DFT results

With rev-vdW-DF2, we obtain for SiH2* → SiH* + H* on Co/Si-terminated CoSi2(110) (remark: the saddle has no imaginary mode on a rigid slab) a Si-H bond length in the transition state (breaking bond) of 2.02 Å, a net Bader charge of the adsorbate at the transition state of 0.00 e and a zero-point energy correction to the forward activation energy of -0.03 eV.